Computed values

1. zinc-blende InP (space group F-43m), vacancy of In, charge -1, spin 1, about C2v symmetry, nucleus: P with 3 In at 2.52 to 2.53 Å, 3.99 Å from the atom with the most spin, mean of 2 alike: DD-PBE0 on HSE06 geometries (remark: a lower, rearranged state exists; the ground state is unsure; the isotropic part lacks core polarization) ³¹P isotropic hyperfine interaction a_iso 64.4 MHz, ³¹P anisotropic hyperfine coupling constant b (A∥ = a + 2b) 8.51 MHz
2. zinc-blende GaP (space group F-43m), O on P's site, charge 0, spin 1/2, about C3v symmetry, nucleus: P with 4 Ga at 2.35 to 2.39 Å, 4.42 Å from the atom with the most spin, mean of 6 alike: r2SCAN on HSE06 geometries (remark: the isotropic part lacks core polarization) ³¹P isotropic hyperfine interaction a_iso 4.18 MHz, ³¹P anisotropic hyperfine coupling constant b (A∥ = a + 2b) 2.13 MHz
3. low quartz (SiO2), pair made of phosphorus on the silicon site and a hydrogen interstitial defect, charge +1, spin 1/2, about C1 symmetry, nucleus: P with 3 O at 1.51 to 1.55 Å, part of the defect and with the most spin: r2SCAN on HSE06 geometries (remark: this charge is never the stable one; the isotropic part lacks core polarization) ³¹P isotropic hyperfine interaction a_iso 2653 MHz, ³¹P anisotropic hyperfine coupling constant b (A∥ = a + 2b) 183 MHz